Calculated properties

Calculations on the thallium lead zirconium selenide Tl2PbZrSe4 (space group C2/c) with Meep, on r2SCAN with the gap of HSE06 yield a metalens zone efficiency at 532 nm of 29.2 %.

Calculations on NiSbAs (space group Pmn21) with r2SCAN+rVV10 yield a mass density of 7.69 g/cm³, an energy above the lowest-energy combination of other phases of 10 meV atom⁻¹, an atomisation energy per atom of 3.83 eV/atom and a DOS at EF of 0.42 per eV per atom.

With r2SCAN's bands fitted to HSE06's (with spin-orbit coupling), we obtain for Rb3Ag3P2 (space group R-3m) a HSE06+SOC band gap of the bands used of 1.97 eV.

Calculations on Li2SrGeTe4 (space group I-42m) with strained cells' stresses (r2SCAN+rVV10) yield a longitudinal elastic modulus (AMSET input) of 50 GPa.